Calculated properties

crystal	space group	case	theory	work function [eV]
Cu9Zn7Ga2	P-31m	(11-22) surface	r2SCAN	4.74